Computed values

- bare Cu(111) versus amorphous HfO2 with 6.7 OH per nm², initial uptake of HfCl4 after the inhibitor bis(dimethylamino)dimethylsilane (100 Pa; a full layer wherever it stays), precursor at 10 Pa: transition-state theory on optB88-vdW//r2SCAN+rVV10 (no better than guessing on published processes) (remark: r2SCAN+rVV10 missed its lab check on sticking probabilities; first steps on ideal surfaces, not a film's selectivity; one patch of a glass that a learned potential made; the limits are for a further step that takes 1 s or no time; this approach missed its lab check on selectivity; uptake on HfO2 may be too high) lower limit of the common logarithm of the Cu(111)-to-HfO<sub>2</sub> uptake-rate ratio at 150 °C -8.1, lower limit of the common logarithm of the Cu(111)-to-HfO<sub>2</sub> uptake-rate ratio at 250 °C -9.6, lower limit of the common logarithm of the Cu(111)-to-HfO<sub>2</sub> uptake-rate ratio at 350 °C -10.1, upper limit of the log10 uptake-rate ratio Cu(111)/HfO<sub>2</sub> at 150 °C 0.0, upper limit of the log10 uptake-rate ratio Cu(111)/HfO<sub>2</sub> at 250 °C 0.0, upper limit of the log10 uptake-rate ratio Cu(111)/HfO<sub>2</sub> at 350 °C 0.5